At the DFT (r2SCAN) level, tetragonal Mo2 N2 Nb1 Ti1 (space group P4mm) (spin-orbit: if heavy) shows an electrical resistivity of a square nanowire 8 nm wide at 300 K (r2SCAN, with any SOC correction) of 31.0 uOhm cm.
According to DFT (r2SCAN), orthorhombic Ag4 Ba1 Mg1 (space group Cmmm) (spin-orbit: if heavy) has an electrical resistivity of a square nanowire 8 nm wide at 300 K (r2SCAN, with any SOC correction) of 16.0 uOhm cm.
At the DFT (r2SCAN) level, tetragonal N4 O1 Ti8 (space group P-4m2) shows an electrical resistivity of a square nanowire 8 nm wide at 300 K (r2SCAN, with any SOC correction) of 95.9 uOhm cm, a Drude relaxation time at 300 K (r2SCAN, with any spin-orbit correction) of 6.7 fs, a ρph(77 K) from Ziman's formula (r2SCAN, with any SOC correction) of 9.13 uOhm cm, a bare plasma frequency from the r2SCAN functional, after any correction for spin-orbit effects of 2.92 eV, a relative temperature coefficient of the electron-phonon resistivity, d(ln ρ)/dT, at 300 K of 0.419 % per K and a maximum-to-minimum directional resistivity ratio from r2SCAN with any spin-orbit coupling correction of 1.17.
At the DFT (r2SCAN) level, NbZn2Al (space group P4/mmm) (spin-orbit: if heavy) shows an electrical resistivity of a square nanowire 8 nm wide at 300 K (r2SCAN, with any SOC correction) of 29.3 uOhm cm.
At the DFT (r2SCAN) level, 211 MAX phase Nb2AlC shows an electrical resistivity of a square nanowire 8 nm wide at 300 K (r2SCAN, with any SOC correction) of 20.6 uOhm cm, a Drude relaxation time at 300 K (r2SCAN, with any spin-orbit correction) of 13.3 fs, a ρph(77 K) from Ziman's formula (r2SCAN, with any SOC correction) of 1.57 uOhm cm, a bare plasma frequency from the r2SCAN functional, after any correction for spin-orbit effects of 4.76 eV, a d ln ρe-ph/dT at T = 300 K (r2SCAN, SOC-corrected where applicable) of 0.425 % per K and an electrical resistivity anisotropy ratio (max/min) of 5.05.
At the DFT (r2SCAN) level, cubic C3 O1 Zr4 (space group Pm-3m) (spin-orbit: if heavy) shows an electrical resistivity of a square nanowire 8 nm wide at 300 K (r2SCAN, with any SOC correction) of 34.4 uOhm cm.
At the DFT (r2SCAN) level, hexagonal Be1 Si1 Ti1 (space group P63/mmc) (spin-orbit: if heavy) shows an electrical resistivity of a square nanowire 8 nm wide at 300 K (r2SCAN, with any SOC correction) of 29.0 uOhm cm.
At the DFT (r2SCAN) level, cubic Cu7 Ni1 (space group Fm-3m) shows an electrical resistivity of a square nanowire 8 nm wide at 300 K (r2SCAN, with any SOC correction) of 15.5 uOhm cm, a Drude relaxation time at 300 K (r2SCAN, with any spin-orbit correction) of 44.9 fs, a ρph(77 K) from Ziman's formula (r2SCAN, with any SOC correction) of 0.37 uOhm cm, a bare plasma frequency from the r2SCAN functional, after any correction for spin-orbit effects of 6.26 eV, a d ln ρe-ph/dT at T = 300 K (r2SCAN, SOC-corrected where applicable) of 0.371 % per K and a maximum-to-minimum directional resistivity ratio from r2SCAN with any spin-orbit coupling correction of 1.00.
According to DFT (r2SCAN), tetragonal Al4 Ni1 Zn1 (space group P4/mmm) (spin-orbit: if heavy) has an electrical resistivity of a square nanowire 8 nm wide at 300 K (r2SCAN, with any SOC correction) of 17.4 uOhm cm.
At the DFT (r2SCAN) level, hexagonal Ga1 In1 Ni2 (space group P-6m2) (spin-orbit: if heavy) shows an electrical resistivity of a square nanowire 8 nm wide at 300 K (r2SCAN, with any SOC correction) of 8.8 uOhm cm.
According to DFT (r2SCAN), YSc2Ti3B12 (space group P6mm) has an electrical resistivity of a square nanowire 8 nm wide at 300 K (r2SCAN, with any SOC correction) of 20.3 uOhm cm, a Drude relaxation time at 300 K (r2SCAN, with any spin-orbit correction) of 21.4 fs, a Ziman resistivity ρe-ph at T = 77 K of 0.39 uOhm cm, a bare plasma frequency from the r2SCAN functional, after any correction for spin-orbit effects of 4.38 eV, a d ln ρe-ph/dT at T = 300 K (r2SCAN, SOC-corrected where applicable) of 0.541 % per K and a maximum-to-minimum directional resistivity ratio from r2SCAN with any spin-orbit coupling correction of 1.87.
According to DFT (r2SCAN), tetragonal Mg1 N4 Ti4 (space group I4/m) (spin-orbit: if heavy) has an electrical resistivity of a square nanowire 8 nm wide at 300 K (r2SCAN, with any SOC correction) of 16.1 uOhm cm.